Computed values

crystal & symmetry & functional & reflectance at 450 nm [%] & reflectance at 550 nm [%] & reflectance at 633 nm [%] & reflectance at 650 nm [%] \\
\hline
Mg5AuGa4 & P4/mmm, No. 123 & r2SCAN meta-GGA & 69 & 86 & 92 & 93 \\
Ni3Ir2 & R-3m, No. 166 & r2SCAN meta-GGA & 71 & 69 & 71 & 71 \\
half-Heusler MnIrSb & F-43m & r2SCAN meta-GGA & 47 & 38 & 41 & 41 \\
B20 FeGe & P213 & r2SCAN meta-GGA & 49 & 49 & 51 & 51 \\
Pd2CuP & Pnma, No. 62 & r2SCAN meta-GGA & 46 & 47 & 52 & 53 \\
SrAuGa2Al & Imm2, No. 44 & r2SCAN meta-GGA & 52 & 60 & 59 & 59 \\
La4ZnGaO & Cmcm, No. 63 & r2SCAN meta-GGA & 55 & 55 & 56 & 56 \\
Y2Ni2Ge & C2/c, No. 15 & r2SCAN meta-GGA & 49 & 49 & 54 & 55 \\
CaIr6In6 & Immm, No. 71 & r2SCAN meta-GGA & 50 & 58 & 56 & 55 \\
Mg5Zn & P4/mmm, No. 123 & r2SCAN meta-GGA & 91 & 91 & 91 & 91 \\
In & I4_1/acd, No. 142 & r2SCAN meta-GGA & 87 & 89 & 88 & 88 \\
SrHfAs2 & R3m, No. 160 & r²SCAN+rVV10 & 29 & 34 & 45 & 46 \\
ScZnGaSi & Pmmm, No. 47 & r2SCAN meta-GGA & 64 & 66 & 64 & 64 \\
MoRhPt2 & I-4m2, No. 119 & r2SCAN meta-GGA & 69 & 69 & 71 & 70 \\
La3Ni4Ge4 & Immm & r2SCAN meta-GGA & 41 & 43 & 45 & 46 \\
MgRh4Ga3 & Pmmm, No. 47 & r2SCAN meta-GGA & 50 & 49 & 50 & 50 \\